When TaI2Br2 in Immm is calculated with r2SCAN+rVV10, the density of states effective mass for electrons is 2.5 m_e, the 300 K effective density of conduction-band states N<sub>C</sub> is 9.7e+19 per cm³, the energy separation to the next conduction band is 0.32 eV, the effective mass of holes is 7.8 m_e, the m<sub>h</sub>* (DOS) is 15 m_e and the valence band effective density of states N<sub>v</sub> at 300 K is 1.5e+21 per cm³.
We ran r2SCAN+rVV10 on K<sub>2</sub>PbCeS<sub>4</sub> in P2/m, #10 and found that its electron effective mass is 19.00 m_e.